compound	case	functional	remark	result
amorphous phase of LaAlO3	one Kr atom	rev-vdW-DF2 on r2SCAN+rVV10 geometries	not checked against measurements; a learned potential made the glass; in some cells a lower path may be missing, or the energy may include a settling of the glass, or what the saddle joins is unconfirmed, or the barrier is only a lower bound for its path, or counted from a lower form of the glass	activation energy for diffusion, from the most stable site to the top of the easiest path through the glass (median of 5 cells) 2.82 eV
amorphous Al3O3N	one triplet O2 molecule, at one cell's bottleneck, centred 1.4 Å from the nearest atom of the undisturbed glass, closest contact O to Al 2.03 Å	PBE0-D3(BJ) on r2SCAN+rVV10 geometries	not checked against measurements; a learned potential made the glass; bonds of the glass change; the search can miss sites where the gas takes an electron or reacts; for the intact gas, which may also react with the glass; the gas reacts beyond the saddle; the gas is partly an ion, which semilocal DFT favours; some of the gas's spin passes to the glass; another electronic state may be lower	Ea for diffusion (highest transition state on the easiest route through the glass vs. the most stable site) 3.10 eV
amorphous phase of TiSi2O6	one He atom	PBE0-D3(BJ) on r2SCAN+rVV10 geometries	not checked against measurements; a learned potential made the glass; in some cells counted from a lower form of the glass	activation energy for diffusion, from the most stable site to the top of the easiest path through the glass (median of 5 cells) 0.30 eV